Simulation summary

| crystal | symmetry | functional | result | experiment |
|---|---|---|---|---|
| barite-type CaSO4 | - | r2SCAN shifted to the HSE06 gap | refractive index at 589 nm (along a) 1.69; refractive index at 589 nm (along b) 1.67; refractive index at 589 nm (along c) 1.67 | CaSO4 (γ, P6222): refractive index = 1.505 (at 589 nm, in the basal plane), refractive index = 1.548 (at 589 nm, along c) |
| monoclinic Ni4O(PO4)2 | P2_1/c, #14 | r2SCAN+U shifted to the HSE06 gap | refractive index at 589 nm (along b) 1.83; refractive index at 589 nm (nearly perpendicular to the bc plane) 1.84; refractive index at 589 nm (at 4° from c) 1.85 | - |
| Rb4K2BiSb | P-6m2 | r2SCAN shifted to the HSE06 gap with spin–orbit coupling | refractive index at 589 nm (across c) 2.56; refractive index at 589 nm (along c) 2.70 | - |
| tetragonal Ba3Np2O7 | I4/mmm, #139 | r2SCAN shifted to the HSE06 gap | refractive index at 589 nm (across c) 2.06; refractive index at 589 nm (along c) 2.09 | - |
| monoclinic BaAuNpO6 | C2, #5 | r2SCAN shifted to the HSE06 gap | refractive index at 589 nm (at 15° from c) 2.06; refractive index at 589 nm (at 20° from a) 2.29; refractive index at 589 nm (along b) 2.33 | - |
| orthorhombic CsIn2Sn2Br7 | Imm2, #44 | r2SCAN+rVV10 shifted to the HSE06 gap | refractive index at 589 nm (along a) 2.92; refractive index at 589 nm (along b) 2.79; refractive index at 589 nm (along c) 2.98 | - |
| tetragonal MgCoCr4O8 | I-4m2, #119 | r2SCAN+U shifted to the HSE06 gap | refractive index at 589 nm (across c) 2.09; refractive index at 589 nm (along c) 2.10 | - |
| monoclinic Nb2O5 | P2_1/m, #11 | r2SCAN+rVV10 shifted to the HSE06 gap | refractive index at 589 nm (along b) 2.19; refractive index at 589 nm (at 33° from c) 2.21; refractive index at 589 nm (at 33° from a) 2.40 | Nb2O5 (B, C2/c): refractive index = 2.64 (at 632.8 nm) |